DFT results

Crystal, Case, Method, Remark, Phonon frequency (below which 50% of the heat is carried) [THz], Phonon mean free path (below which 50% of the heat is carried) [nm]
rutile SnO2, "Ta_Sn center, defects of charge +1 at 1×10²⁰ cm⁻³, 300 K, single-mode relaxation time approximation, no scattering by free electrons or holes", r²SCAN + T-matrix and Boltzmann transport, this method missed its lab check on dopants that give free carriers; the defect's scattering is probably a little low, 2.8, 68